Computed values

1. SrAu5Sn2 (Immm): r²SCAN real part ε1 of the complex permittivity for 633 nm light -8.1, imaginary part of the relative permittivity at 633 nm 20
2. CuTe3Y4 (Cmmm): r²SCAN+rVV10 cell volume per atom 28 Å³ per atom